DFT results

When Li2TaNbO6 in R-3 (+0.8% biaxial strain in the (0001) plane) is calculated with GGA-PBEsol, the volume is 10.7 Å³ per atom. When rhombohedral MoN2Ru in No. 166 (under 4 GPa pressure) is calculated with r²SCAN, the volume is 9.8 Å³ per atom.